orthorhombic Ho5PdSb2 [Pnma, No. 62] was studied in r2SCAN+rVV10, where its number of 5d electrons per holmium atom in filled states equals 2.1, its occupied Ho 5d band centre relative to EF equals -2.12 eV, its number of 4d electrons per palladium atom in filled states equals 9.1, its occupied Pd 4d band centre relative to EF equals -3.91 eV, its number of 5s electrons per antimony atom in filled states equals 1.5 and its occupied Sb 5s band centre relative to EF equals -10.01 eV.

Within r2SCAN, orthorhombic Hf3Pt2Sc [Pmc21, No. 26] is found to have an EFG tensor eigenvalue Vzz for Sc of -2.07 ×10²¹ V/m², a ηQ(Sc) of 0.12, a Sc quadrupolar coupling magnitude of 11.0 MHz and a highest NQR transition frequency for Sc of 2.36 MHz.

Within r2SCAN shifted to the HSE06 gap, orthorhombic AsIrS [Pmn21, No. 31] is found to have a refractive index na at 589 nm of 3.93, a RI at 589 nm (along b) of 4.07 and a n (E ∥ c, λ = 589 nm) of 3.99.

Within r2SCAN, orthorhombic Cu4Ge4HfSc2 [Immm, No. 71] is found to have an interband part of Im ε(ω) at a photon energy of 3 eV of 18 and an interband part of Im ε(ω) at a photon energy of 5 eV of 11.

Within r2SCAN, tetragonal AsBiLaNi2 [P4/nmm, No. 129] is found to have an average interband contribution to Im(ε) in the 800–2500 nm range of 33.

Within r2SCAN, Y2Ir3CuAl4 [P-4m2] is found to have an Y 4d PDOS at EF (states/eV/Y atom) of 0.70, an Ir 5d PDOS at EF (states/eV/Ir atom) of 0.52, a Cu 3d PDOS at EF (states/eV/Cu atom) of 0.17 and an Al 3p PDOS at EF (states/eV/Al atom) of 0.45.

Within r2SCAN, Ni4IrPd [P4/mmm] is found to have an interband part of Im ε(ω) at a photon energy of 3 eV of 13 and an interband part of Im ε(ω) at a photon energy of 5 eV of 5.4.

monoclinic Ni4P4Ti3 [Pm, No. 6] was studied in r2SCAN, where its C_abs/V of a small sphere in water (400–700 nm) equals 13 μm²/μm³ and its C_abs/V of a small sphere in water (700–1350 nm) equals 4.3 μm²/μm³.

orthorhombic Rb2Se3 [Cmc21, No. 36] was studied in r2SCAN+rVV10, where its calculated direct band gap equals 1.08 eV.

monoclinic MgN6Sc5 [C2/m, No. 12] was studied in r2SCAN, where its optical reflectivity R at 450 nm equals 26 %, its optical reflectivity R at 550 nm equals 25 %, its optical reflectivity R at 633 nm equals 18 % and its optical reflectivity R at 650 nm equals 16 %.

Within r2SCAN, cubic Ni2SnZn [Fm-3m, No. 225] is found to have a C_abs/V of a small sphere in water (400–700 nm) of 21 μm²/μm³ and a C_abs/V of a small sphere in water (700–1350 nm) of 11 μm²/μm³.

NaMnI4 [C2/m] was studied in r2SCAN+U+rVV10, where its calculated band gap including spin-orbit coupling equals 0.00 eV.